{"compound": "gaseous InMe3(OH2)⁺", "system": "doublet, cation of: aquatrimethylindium", "method": "ωB97X-D3(BJ)", "largest C-In-O angle [degrees]": 97}
{"compound": "F-terminated m-HfO₂(1̄11) (18.3 F nm⁻²)", "system": "surface Hf atom (bonded to 3 O and 4 F, and to O of the adsorbate; 2.1 Å below the adsorbate-free surface's top heavy atom) beside intact adsorbed hexafluoroacetylacetone (enol), coverage 0.76 per nm²", "method": "r2SCAN ΔSCF on r2SCAN+rVV10 geometries", "remark": "its lab check passed, but had no case like this; the surface is metastable, as it has a lower form; a bond of the surface opens; less sure for a transition metal in a compound", "core-level Hf 4f7/2 binding-energy shift (relative to the substrate's own line) [eV]": 1.10, "initial-state part of the Hf 4f7/2 shift (relative to the substrate's own line) [eV]": 0.91, "final-state (screening) part of the Hf 4f7/2 shift (relative to the substrate's own line) [eV]": 0.19}
{"compound": "the gas-phase reaction SiCl2(NH2)2 → SiCl2(NH2) + NH2", "method": "PBE0-D3(BJ)", "Si-N distance to the leaving ligand in the reactant [Å]": 1.689, "total Wiberg-Mayer bond order to the leaving ligand": 0.90, "relaxed force constant of the bond that breaks [N/m]": 449, "Bader charge on the leaving ligand in the reactant [e]": -0.76, "electronic dissociation energy to unrelaxed fragments [kJ/mol]": 476}
{"compound": "ion-pair production in the gas phase (e + Si₂H₃ → SiH₂Si⁺ + H⁻ + e)", "system": "parent molecule: disilenyl radical", "method": "B2GP-PLYP-D3(BJ)//ωB97X-D3(BJ)", "remark": "not checked against measurements", "thermochemical threshold energy at 0 K [eV]": 9.92}
{"compound": "a-Si₃N₄ with an areal density of 4.3 per nm² for NH₂ and 4.3 per nm² for NH", "system": "reaction [C6H4N3]* + Ru(tmm)(CO)3 → [C6H4N3]Ru(tmm)(CO)2* + CO (Ru(tmm)(CO)3 = tricarbonyl(trimethylenemethane)ruthenium) at a full inhibitor layer of benzotriazole (bound by benzotriazole + NH2* → C6H4N3* + NH3; 3.4 per nm²), less one molecule per cell,, 1.16 nm² cell, gas at 10 Pa", "method": "transition-state theory on r2SCAN+rVV10", "remark": "not checked against measurements; from a constrained structure, not a true saddle; its edge-sharing tetrahedra may be unusually reactive; one patch of a glass that a learned potential made; the slab has a lower form; with estimated vibrations", "log10 of the prefactor of the reaction from the adsorbed state in s⁻¹ (250 °C)": 13.5, "log10 of the rate constant of the reaction from the adsorbed state in s⁻¹ (250 °C)": -5.6}
{"compound": "hydroxylated hexagonal La₂O₃(0001) (10.0 OH/nm²)", "system": "S atom (in C2H5S; bonded to C, and to 2 La of the surface; accepting an H bond from O) of the adsorbed product of the step OH* + EtSH → SEt* + H2O, coverage 0.83 per nm²", "method": "r2SCAN on r2SCAN+rVV10 geometries", "remark": "one of several forms of this termination; the surface is metastable, as it has a lower form; the product may have lower forms", "Bader charge of S (ground state) [e]": -0.67}
{"compound": "gas-phase dissociation Zn(acac) → Zn + acac", "system": "acac: acetylacetonato", "method": "ωB97M-V//ωB97X-D3(BJ)", "remark": "not checked against measurements", "bond dissociation energy at 0 K [eV]": 1.63}
{"compound": "BHN(C(CH₃)(NCH₃))(CH₃)(ad) on the ruthenium (101̄5) crystal face", "method": "rev-vdW-DF2", "remark": "a bond is so stretched that an adsorbate may be little more than its pieces", "net Bader charge on the adsorbate [e]": -0.20, "work function change on adsorption (one adsorbate per 1.35 nm²) [eV]": -1.03, "highest harmonic wavenumber of the adsorbate [cm-1]": 3060}
{"compound": "tetragonal P42/nmc HfO₂ with Lu and Ta substituting 3.12% and 3.12% of the cations, respectively", "system": "stress-free, one quasi-random Hf30LuTaO64 cell", "method": "r2SCAN+rVV10", "effective coordination number of O": 3.3, "mean bond length of O [Å]": 2.133}
{"compound": "P42/mnm SnO₂ containing 8.6×10²⁰ Sb atoms/cm³ in place of 3.12% of the Sn atoms", "system": "periodic array of neutral dopants, at the undoped r2SCAN lattice, no spin-orbit coupling", "method": "TASK on r2SCAN geometries", "remark": "not checked against measurements", "Fermi level above the conduction band edge (undoped host with as many electrons in rigid bands) [eV]": 1.036, "density of states at the Fermi level (undoped host with as many electrons in rigid bands) [per eV per cm³]": 1.5e+21}
{"compound": "gas-phase ligand exchange Cu(dmap)2 + BH3 → CuH(dmap) + BH2OCH(CH2N(CH3)2)(CH3)", "system": "dmap: 1-dimethylamino-2-propoxide", "method": "transition-state theory with Eckart tunneling on PBE0-D3(BJ)//ωB97X-D3(BJ)", "remark": "not checked against measurements; in ωB97M-V at 300 °C it's limited by collisions, so only an upper bound; overstated, as the saddle lies below the reactants", "log10 of the rate constant in cm³ molecule⁻¹ s⁻¹ (100 °C, high-pressure limit)": -9.2, "log10 of the rate constant in cm³ molecule⁻¹ s⁻¹ (200 °C, high-pressure limit)": -9.2, "log10 of the rate constant in cm³ molecule⁻¹ s⁻¹ (300 °C, high-pressure limit)": -9.1, "log10 of the rate constant in cm³ molecule⁻¹ s⁻¹ (400 °C, high-pressure limit)": -9.1}
{"compound": "reaction 10 TaN(s) + N2H4(g) → 2 Ta5N6(s) + 2 H2(g)", "method": "r2SCAN+rVV10//rev-vdW-DF2", "remark": "not checked against measurements", "electronic reaction energy [eV]": -1.81, "reaction free energy with each gas at 1 bar (200 °C) [eV]": -2.90, "reaction free energy with each gas at 1 bar (300 °C) [eV]": -3.02, "reaction free energy with each gas at 1 bar (400 °C) [eV]": -3.14}
{"compound": "gas-phase reaction Ga(nPr)3 → GaH(nPr)2 + propene", "method": "transition-state theory on ωB97M-V//PBE0-D3(BJ)", "remark": "not checked against measurements", "log10 of the high-pressure rate constant in s⁻¹ (200 °C)": -2.0, "log10 of the high-pressure rate constant in s⁻¹ (300 °C)": 0.8, "log10 of the high-pressure rate constant in s⁻¹ (400 °C)": 2.7}
{"compound": "amorphous SiBCN with 8 at.% H (Si₂₈B₂₄N₅₄C₈H₁₀ model)", "system": "one He atom, at one cell's bottleneck, in a ring of 4 Si, 3 B and 7 N atoms, centred 2.01 Å from the nearest atom of the undisturbed glass, closest contact He to N 2.16 Å", "method": "r2SCAN+rVV10", "remark": "not checked against measurements; the glass is a bond-switching model", "barrier to permeation (highest point of the easiest path through the glass, relative to the free gas) [eV]": 0.86, "barrier to diffusion (highest point of the easiest path through the glass, relative to the lowest site) [eV]": 0.91, "zero-point correction to the barrier to permeation [eV]": 0.07}
{"compound": "interstitial hydrogen near the SiO₂-on-Si₀.₅Ge₀.₅(001) interface, Si₀.₅Ge₀.₅ strained to Si", "system": "1.8 Å into the amorphous SiO2 from interface 1, bonded to 1 Si at charge +1, bonded to 1 Si at charge -1", "method": "HISS", "remark": "one site in one model; the same calculation in HSE06 missed its lab check", "transition level above valence band of Si0.5Ge0.5 (0/-1) [eV]": 0.62}
{"compound": "Σ7 (111) twist grain boundary in diamond-cubic Ge", "method": "HSE06 hybrid DFT", "remark": "not checked against measurements; may depend on the cell's size", "work of separation [J/m²]": 1.93}
{"compound": "hydroxylated m-ZrO₂(1̄11) with 4.5 bridging OH/nm²", "system": "reaction [C2H3O2]* + MoCl5 → Cl* + [C2H3O2]MoCl4* at a full inhibitor layer of acetic acid (bound by AcOH + OH* → C2H3O2* + H2O; 4.5 per nm²), 1.33 nm² cell, gas at 10 Pa", "method": "transition-state theory on r2SCAN+rVV10", "remark": "not checked against measurements; an unconfirmed saddle; other bonds change too; with estimated vibrations", "log10 of the prefactor of the reaction from the adsorbed state in s⁻¹ (400 °C)": 10.6, "log10 of the rate constant of the reaction from the adsorbed state in s⁻¹ (400 °C)": 6.3}
{"compound": "(Ga, Nb) co-doped SrTiO₃ perovskite (1 Ga and 1 Nb on Ti sites per 4 f.u.)", "system": "lowest arrangement found, stress-free, space group P4, pseudocubic axes a ≤ b ≤ c, single domain at 0 K and fixed strain", "method": "DFT (PBEsol)", "remark": "the same calculation in r2SCAN+rVV10 missed its lab check; a very soft mode makes the permittivity uncertain along one axis; functionals disagree over twofold along one direction; functionals disagree on whether it's polar; the cell is polar, so this may be a frozen ferroelectric's response; omits the quantum motion that keeps real SrTiO3 non-polar", "mean static permittivity": 269, "static permittivity along a": 354, "static permittivity along b": 354, "static permittivity along c": 98.5}
{"compound": "amorphous ternary oxide containing gallium and zinc in a mole ratio of 2 to 1", "system": "Ga atom (neighbours O at 1.85, 1.87 and 1.92 Å; H at 1.58 Å; nearest metal Zn at 2.81 Å; 1.58 Å from the defect) at an O vacancy holding one H (charge +1; as H on metal; the missing O was bonded to 2 Ga and 1 Zn; nearest metals Ga at 1.8 Å, Zn at 2.2 Å, Ga at 2.8 Å, Ga at 3.1 Å and Ga at 3.3 Å)", "method": "r2SCAN meta-GGA", "remark": "such values missed their lab check; a learned potential made the glass", "quadrupole coupling C_Q of ⁷¹Ga [MHz]": 19.2, "field-gradient asymmetry η": 0.74}
{"compound": "*CH₃C(CH₂)N → *CH₃C(CH)N + *H on Mo₃Si(110) (Si-terminated)", "method": "r2SCAN+rVV10//rev-vdW-DF2", "remark": "the same calculation in rev-vdW-DF2 missed its lab check", "activation barrier from the adsorbed reactant [eV]": 0.94}
{"compound": "amorphous InGaZnO4", "system": "In atom (bonded to 4 O and 1 H; to 6 O without the defect; 1.91 Å from the defect) at an O vacancy holding one H (charge -1; as H on metal; the missing O was bonded to 3 In and 1 Zn; nearest metals In at 2.1 Å, Zn at 2.3 Å, In at 2.5 Å, In at 2.8 Å and Ga at 3.0 Å)", "method": "r2SCAN meta-GGA", "remark": "such values missed their lab check, which had only other elements; a learned potential made the glass; it may ionize in a larger cell; metals trap two of the electrons, and in HSE06 such forms are almost never as stable as charge +1; includes a lasting rearrangement of the glass; the sign means little, as η is near 1", "quadrupole coupling C_Q of ¹¹⁵In [MHz]": -246, "field-gradient asymmetry η": 0.95}
{"compound": "gas-phase reaction Al(CH3CH(CH2)CH3)Br2 → AlBr2 + CH3CH(CH2)CH3", "method": "ωB97M-V//PBE0-D3(BJ) in PySCF", "remark": "not checked against measurements", "reaction enthalpy at 298 K [kJ/mol]": 337.5}
{"compound": "amorphous multicomponent oxide with In, Ga and Zn cations in a mole ratio of 1:3:2", "system": "In atom (bonded to 6 O; 3.89 Å from the defect) at an O vacancy (charge 0; the missing O was bonded to 1 Ga and 3 Zn; nearest metals Zn at 1.4 Å, Ga at 1.6 Å, Zn at 2.0 Å, Zn at 2.0 Å and Ga at 3.1 Å)", "method": "r2SCAN meta-GGA", "remark": "not checked against measurements; a learned potential made the glass; with the core hole its sign may differ", "initial-state In 1s binding-energy shift (relative to its element's mean in the defect-free film) [eV]": -0.19, "initial-state In 1s binding-energy shift (relative to the same atom without the defect) [eV]": 0.12}
{"compound": "a shorted capacitor of polar (Pca21) HfO2 (001) between CoAl(110) electrodes", "system": "8 cation planes thick, CsCl-type CoAl strained to fit the film, abrupt single-domain model, polarization counted from cubic fluorite", "method": "r2SCAN+rVV10", "remark": "not checked against measurements; the electrode is strained by up to 7.3%", "out-of-plane zero-field polarization of the structure in the film's middle (counted from cubic fluorite) [μC/cm²]": 64.6, "electric displacement field in the film's middle [μC/cm²]": 67.0, "out-of-plane strain in the film's middle (relative to the bulk at the same in-plane lattice) [%]": -0.4}